DFT results

Formula	Space group	Functional	Remark	Top optical phonon [cm-1]
PdIrGe	P4/nmm	GGA-PBEsol	without LO-TO splitting	283